Calculated properties

r2SCANh gives monoclinic Rb$_2$AlGaSiGe (Cm, monoclinic) a ΔH$_{mix}$ relative to Rb$_2$Ga$_2$SiGe (P$\bar{6}$m2) and Rb$_2$Al$_2$SiGe (P$\bar{6}$m2) of 2.400 meV atom⁻¹.